Simulation summary

Q: What does r²SCAN give for NbAlRu (space group Pmma)?
A: The density of states within about 0.4 eV of the Fermi level is 0.636 states/eV per atom, the shear modulus (Hill average) is 76.78 GPa, the Young's modulus (Hill average) is 202.3 GPa, the Poisson's ratio (Hill average) is 0.317, the longitudinal speed of sound in a polycrystal is 6.026 km/s and the transverse speed of sound in a polycrystal is 3.118 km/s.

Task: estimate the GGA-PBEsol result for Al$_2$Ba$_3$GaIr$_3$Sr$_3$ (space group Cm) (+1.6% axial strain along [010] at fixed cross-section).
Answer: density of states within about 0.4 eV of the Fermi level 0.837 states/eV per atom, energy relative to the unstrained cell 1.422 meV/atom and uniaxial stress, positive in tension 0.788 GPa